Computed values

* TaCu6Al [P4/mmm]: PBEsol (remark: without LO-TO splitting) highest-frequency Γ mode without LO–TO splitting 302 cm⁻¹
* Ti6AlInN2 [Fm-3m]: PBEsol DOS near EF (about ±0.4 eV) 1.070 states/eV per atom, maximum zone-centre vibrational frequency of the computational cell 624.9 cm⁻¹, excess enthalpy over a mechanical mixture of Pm-3m Ti3InN and Pm-3m Ti3AlN 5.919 meV atom⁻¹
* orthorhombic ordered Al0.5In0.5P0.25As0.25Sb0.5 [Fmm2]: HSE06 formation energy from the elements -0.3 eV/atom
* trigonal MoN2V [P312]: r2SCAN DOS near EF (about ±0.4 eV) 0.460 states/eV per atom
* orthorhombic Al2RhRu2Ti [Cmmm], uniaxial strain ∥ [010]: +2.4%, transverse dimensions constant: HSE06 DOS near EF (about ±0.2 eV) 0.243 states/eV per atom, strain energy 9.060 meV atom⁻¹, uniaxial stress (tension positive) 8.806 GPa
* FeB-type hafnium monosilicide, (100)-plane biaxial strain: +1.5%: r2SCAN (remark: without LO-TO splitting) highest-frequency Γ mode without LO–TO splitting 391 cm⁻¹
* LiPt2Au9 [P-3m1]: MACE-MPA-0 (machine-learned potential) formation energy from the elements -0.1 eV/atom
* trigonal Ga5InP3Sb3 [P3m1], (11-20) biaxial strain, ε∥ = -3%, ε⊥ = 0: HSE06 theoretical band-gap energy 0.3 eV
* orthorhombic ordered CsZnAs0.75P0.25 [Imm2]: GW (G₀W₀@r2SCAN) theoretical band-gap energy 1.1 eV
* orthorhombic GePdY2 [Amm2]: MACE-MPA-0 (machine-learned potential) atomic volume 23 A^3/atom
* rhombohedral GeI6Sr2 [R-3m]: rVV10 atomic volume 42 A^3/atom
* MgSiO3 post-perovskite [Cmcm], +3.38% shear strain between [010] and [100]: PBEsol+D3(BJ) strain energy 3.249 meV atom⁻¹, shear stress component 3.837 GPa
* monoclinic ordered Ge0.8Sn0.1Si0.1 [Cm]: HSE06 theoretical band-gap energy 0.5 eV
* tetragonal HfInZn [I4mm]: HSE06 DOS near EF (about ±0.2 eV) 0.441 states/eV per atom, average band velocity magnitude at EF 6.331 10⁵ m/s
* rhombohedral Au2SbSi [R-3m]: HSE06 theoretical band-gap energy 0.0 eV
* trigonal ReV2 [P-3m1]: LDA DOS near EF (about ±0.2 eV) 0.584 states/eV per atom, average band velocity magnitude at EF 5.473 10⁵ m/s
* hexagonal Ga2Mg [P6/mmm]: PET-OMat-S (machine-learned potential) (remark: without LO-TO splitting) highest-frequency Γ mode without LO–TO splitting 169 cm⁻¹
* trigonal InLuO8W2 [P-3m1]: PET-OMat-S (machine-learned potential) frequency of the lowest Γ-point optical mode (negative values denote imaginary frequencies) 10.23 cm⁻¹
* rhombohedral Cd2MgO6W [R3], +3% [0001]/[11-20] shear strain: DD-r2SCANH+SOC theoretical direct band gap 4.763 eV
* AlScIn2N4 [Cm]: PBEsol on HSE06 bands + spin-orbit coupling isotropic average of the electron mobility at T = 300 K 778.0 cm²/Vs, one-third of the trace of the hole mobility tensor at 300 K 64.63 cm²/Vs
* rhombohedral Se6Ti2V [R-3]: rVV10 atomic volume 22 A^3/atom
* hexagonal AgPt3 [P-6m2]: PBEsol DOS near EF (about ±0.2 eV) 1.150 states/eV per atom, average band velocity magnitude at EF 4.078 10⁵ m/s, direction-averaged ωp 7.005 eV, bare in-plane plasma frequency ωp,ab 7.782 eV, bare c-axis plasma frequency ωp,c 5.107 eV, direction-averaged ρλ 6.117 10⁻¹⁶ Ω m²
* KTaP2 [I-42d]: PBEsol (remark: without LO-TO splitting) highest-frequency Γ mode without LO–TO splitting 485 cm⁻¹
* rhombohedral CaO6SZn2 [R-3]: MACE-MPA-0+D3(BJ) (machine-learned potential) atomic volume 11 A^3/atom